OsAl in Pm-3m, interstitial I diffusion, at rest I takes a site of Al and pushes that atom out, under 1 bar each of HI and H2, as if the solution stayed dilute and no compound formed | PBEsol + harmonic transition-state theory on rescaled r²SCAN geometries and vibrations (remark: not checked against measurements; the lowest interstitial has a host atom off its site, which may take a high barrier to reach; the small cell strains the interstitial, raising its energy; the small cell strains the saddle, raising its energy; one saddle of the network is mostly a move of host atoms, with an assumed prefactor; reaching this path from the most stable site may cost more) | log10 permeability in atoms/(m·s) at 100 °C -132.3 | log10 permeability in atoms/(m·s) at 400 °C -66.0 | log10 permeability in atoms/(m·s) at 800 °C -35.2
Hf0.5Zr0.5O2/SiO2 on Si(001), interstitial H (charge +1; 2.8 Å into the amorphous SiO2 from the SiO2/Hf0.5Zr0.5O2 interface nearest the channel's lower face; nearest its centre are H at 0.0 Å, O at 1.0 Å and O at 1.8 Å) in a stack | PBEsol on HSE06 geometries (remark: atoms' shifts narrowly missed their lab check; one small model of the interface) | initial-state Si 2p binding energy shift due to the defect, for a single atom 3.6 Å from the defect centre 0.20 eV | initial-state O 1s binding energy shift due to the defect, for a single atom 3.7 Å from the defect centre 0.33 eV
gaseous Mn2(CO)10, name: dimanganese decacarbonyl | B2GP-PLYP-D3(BJ)//ωB97X-D3(BJ) (remark: this method's mean absolute error is over its lab check's limit; the double hybrid and the other functionals disagree) | adiabatic ionisation energy 9.14 eV
glassy ZnSnO3, reaction Sn-O + H2 → Sn-H + H-O of one molecule with one Sn-O bond, at one 2.09 Å bond picked as typical, with the attacked Sn bonded to 6 O, and the leaving O to 2 Sn and 1 Zn at angles of 98° and 108° to the bond | PBE0-D3(BJ) on r²SCAN+rVV10 geometries (remark: the same calculation in r2SCAN+rVV10 missed its lab check on reaction energies; a learned potential made the glass; other bonds change too; the search is unsure in glasses with a metal; reducing the cations instead may be far more favourable) | E(product) − E(empty glass) − E(free molecule) 1.64 eV